Calculated properties

Formula, Symmetry, System, Method, Remark, Surface energy σ [J/m2]
MoIn31Te16Se32, Cm, (001) face, r2SCAN+rVV10, may be polar, 0.45
MgLa2O4, Cmce, (100) face, r2SCAN, -, 1.06